DFT results

crystal & method & remark & result \\
\hline
Sr$_{0.5}$Pb$_{0.5}$Sn$_{0.5}$Ti$_{0.5}$O$_{3}$–Sr$_{0.5}$Ba$_{0.5}$TiO$_{3}$ heterointerface (substrate: K$_{0.5}$Ag$_{0.5}$NbO$_{3}$(001)) & a dielectric-dependent hybrid+SOC & this method failed a lab check: barrier for electrons & ΔE$_{c}$ (Sr0.5Ba0.5TiO3 relative to Sr0.5Pb0.5Sn0.5Ti0.5O3) -1.02 eV \\
film of tetragonal CaHCl(001) on monoclinic Ga$_{2}$O$_{3}$(100) & r²SCAN+rVV10 with HSE06 band edges & - & ΔE$_{v}$ (CaHCl relative to Ga$_{2}$O$_{3}$) 0.566 eV; ΔE$_{c}$ (CaHCl relative to Ga$_{2}$O$_{3}$) 1.32 eV \\
rock-salt TbN(100)/TiO$_{2}$(100) [P4$_{2}$/mnm] interface & r²SCAN+rVV10 & - & interface separation energy 0.846 J/m2; shortest nearest-neighbour distance across the interface 2.35 Å; interface dipole potential -2.08 eV \\
Pd$_{2}$Si/CdS(000$\bar{1}$) Schottky junction & r2SCAN meta-GGA & - & interfacial energy 1.02 J/m2 \\